Simulation summary

Within PET-OMat-S (machine-learned potential), trigonal ordered Hf1.5Zr0.5NbN3 (space group P3m1, trigonal) is found to have a bulk modulus of 253 GPa. Within DFT (PBEsol), InAlPSb (space group Pmm2) (+2.25% uniaxial strain along [100], other dimensions held) is found to have an average nearest-neighbour interatomic distance of 2.544 Å, a distance from aluminum to the closest atom in its first coordination shell of 2.469 Å and a longest Al–X distance (X = first-shell neighbor) of 2.646 Å. Cs3VO4 (space group I-42m) was studied in PET-MAD-S 1.6 (machine-learned potential), where its cell volume per atom equals 25.7 Å3/atom. Within r²SCAN+SOC, wurtzite MgTe (space group P63mc) (+3% biaxial strain in the (10-10) plane) is found to have a theoretical E_g of 2.50 eV. Measurements on unstrained MgTe (β, wurtzite, P63mc) find a band gap of 3.49 eV (direct). trigonal AlIn5Li6 (space group P3m1, trigonal) (at 10 GPa) was studied in DFT (PBE), where its volumetric change equals -16.52 %. Within r2SCAN meta-GGA, orthorhombic iron(III) tantalate (space group Cmm2, orthorhombic) (remark: not the ground state) is found to have a cell volume per atom of 11.2 Å3/atom. Within optB88-vdW, tetragonal BiGeSbSe4 (space group I-4m2, tetragonal) is found to have a formation energy from the elements of -0.18 eV per atom. cubic PtSiTi (space group F-43m, cubic) (+1% uniaxial strain along [001], other dimensions held) was studied in DFT (PBE), where its average nearest-neighbour interatomic distance equals 2.562 Å, its distance from platinum to the closest atom in its first coordination shell equals 2.562 Å and its longest Pt–X distance (X = first-shell neighbor) equals 2.562 Å.